DFT results

crystal	symmetry	system	theory	remark	result
dried amorphous SiO2, with strained, exposed Si and 1.4 free OH per nm²	-	surface Si atom (bonded to 4 O, and to O of the adsorbate; 1.5 Å below the adsorbate-free surface's top heavy atom) beside intact adsorbed acetone, coverage 0.69 per nm²	r2SCAN on r2SCAN+rVV10 geometries	one small patch, and a learned potential made the glass; the surface is metastable, as it has a lower form; at best metastable, as a reacted form is lower	Bader charge of Si (ground state) 3.23 e; Bader charge of Si (with the core hole, counting its charge) 3.35 e
gas-phase reaction Si(CH3)2(N(CH3)2)2 + SiF(OSiH3)3 → SiF(CH3)2(N(CH3)2) + Si(OSiH3)3(N(CH3)2)	-	second reactant: a molecular model of a fluoride; surface modeled: silica	PW6B95-D3(BJ)//ωB97X-D3(BJ)	not checked against measurements	activation enthalpy at 298 K (from separated reactants, singlet path) 58.0 kJ/mol
Si•(O₂Si) dangling bond near the Si(110)/SiO2 boundary	-	1.4 Å into the amorphous SiO2 from interface 1, total charge 0, reaction: Si-H + HF → Si-F + H2	r2SCAN + harmonic transition-state theory	one path at one site in one model; only H's modes are counted; no tunnelling; not checked against measurements	kinetic isotope effect on the forward rate, hydrogen over deuterium (at 125 °C) 3.6; kinetic isotope effect on the forward rate, hydrogen over deuterium (at 400 °C) 2.4
Si(110) slab with one H adsorbed on each Si atom of the top layer	-	SiH3Cl adsorbed, cell footprint 1.25 nm², gas pressure set to 10 Pa	transition-state theory on ωB97M-V//r2SCAN+rVV10	not checked against measurements	log10 of the equilibrium fractional coverage by the intact molecule, ignoring reactions (250 °C) -8.8
zinc-blende GeSi	-	point defect Ta_Si, chemically ordered cell, net defect charge +1, Ta relaxes to a quasi-interstitial position next to its vacated site, carrier scattering of phonons omitted	HSE06 (partly with r2SCAN force constants) + T-matrix and Boltzmann transport	the same calculation in r2SCAN missed its lab check on dopants that give free carriers; rough, as it's largely extrapolated to long waves; from a small supercell, whose images affect the defect strongly; the real, disordered material conducts heat much less well	lattice thermal conductivity at 300 K (1e21 defects/cm³) 10.3 W/(m K)
3C-SiC	F-43m	Mo on C's site, charge +2, Mo relaxed off the site	PBEsol (partly with r2SCAN force constants) + T-matrix	not checked against measurements; the defect's scattering is probably a little low; a weak resonance can come from the cell's size; from a small supercell, whose images affect the defect strongly	resonant phonon-scattering frequency 3.5 THz
amorphous TiO2 with 4.1×10¹⁴ OH/cm²	-	reaction O-H* + Hf(NMe2)4 → O-Hf(NMe2)3* + HNMe2 (Hf(NMe2)4 = tetrakis(dimethylamido)hafnium) at a full inhibitor layer of bis(dimethylamino)dimethylsilane (bound by SiMe2(NMe2)2 + H* → SiC4H12N* + C2H7N; 2.0 per nm²), less one molecule per cell,, cell footprint 1.46 nm², gas pressure set to 10 Pa	transition-state theory on optB88-vdW//r2SCAN+rVV10	not checked against measurements; one patch of a glass that a learned potential made; with estimated vibrations	log10 of the rate constant of desorption of the gaseous product in s⁻¹ (250 °C) 12.9
zb-Al0.67Sc0.33N with 6.25% of the cations replaced by Be and 2.08% of the N sites left vacant for charge compensation	-	unstressed, disorder represented by a single Al29Sc16Be3N47 quasirandom cell	DFT (PBEsol)	not checked against measurements	energy relative to the wurtzite phase 106.2 meV per formula unit